Computed values

r2SCAN-L run on FePt6Ni (No. 123) (remark: doubtful) finished: spin polarisation near the Fermi level = -22.43 %
HSE run on SbTaO4 (No. 36) finished: ΔEf = -2.26 eV/atom
r²SCAN run on Ru6CuRhAl16 (No. 12), +3% biaxial strain in the (001) plane finished: volume = 14.2 A^3/atom
PET-OMat-S (machine-learned potential) run on HfTaTi2O8 (No. 12) finished: lowest q = 0 optical phonon frequency ν_opt (minus sign if imaginary) = 48.31 cm^-1